Simulation summary

Fe2CoMn (space group #123) / PET-OMat-S (machine-learned potential) / elastic constant C44: 118.0 GPa
Eu2CoMoO6 (space group #71) / PBE+U / magnetic moment per atom: 0.0 μB/atom
ordered Al1.5Ga0.5O3 (space group #146) / DFT (PBE) / formation enthalpy: -2.7 eV per atom
ordered MoSe1.75S0.25, freestanding sheet / GFN1-xTB (tight binding) (remark: doubtful) / directionally averaged hole effective mass (harmonic mean): 2.061 m_e